Simulation summary

Co20Al3B6 (space group No. 225), (100) facet, slab: large / r²SCAN / DFT-r2SCAN CH3 adsorption energy: -0.01 eV
GdCo2Ni2B (space group Cmm2), (001) surface / r²SCAN / DFT-r2SCAN CH3 adsorption energy: -0.09 eV
Cu5Si (space group No. 189), (21-30) facet, slab: large / r²SCAN / DFT-r2SCAN CH3 adsorption energy: 0.38 eV
Sr3Ni4Ge4 (space group No. 71) / r²SCAN (remark: +0.33 eV on another face) / DFT-r2SCAN CH3 adsorption energy: 0.09 eV
Pd3Se2 (space group No. 63), (110) facet, slab: large / r²SCAN / DFT-r2SCAN CH3 adsorption energy: 1.08 eV
Ni2GaO4 (space group Fd-3m), (100) surface / r²SCAN / DFT-r2SCAN CH3 adsorption energy: -0.17 eV